BaAu2P4 (Fddd) was studied in r2SCAN, where its Au-site V$_{zz}$ equals -74.0 ×10²¹ V/m² and its Au quadrupolar asymmetry parameter η$_{Q}$ equals 0.01. orthorhombic Ni$_{4}$Pd$_{2}$Pt (Cmmm, no. 65) was studied in r2SCAN, where its Pt-site V$_{zz}$ equals 6.68 ×10²¹ V/m² and its Pt quadrupolar asymmetry parameter η$_{Q}$ equals 0.06. Within r2SCAN, orthorhombic LaPt$_{3}$Ge (Cmcm, no. 63) is found to have a La-site V$_{zz}$ of -0.99 ×10²¹ V/m², a La quadrupolar asymmetry parameter η$_{Q}$ of 0.50, a magnitude of the La quadrupole coupling constant of 4.92 MHz and a highest pure quadrupole resonance frequency of lanthanum of 1.03 MHz. monoclinic Ti$_{3}$CoPt (P2$_{1}$/m, no. 11) was studied in r2SCAN, where its Pt-site V$_{zz}$ equals -8.96 ×10²¹ V/m² and its Pt quadrupolar asymmetry parameter η$_{Q}$ equals 0.99.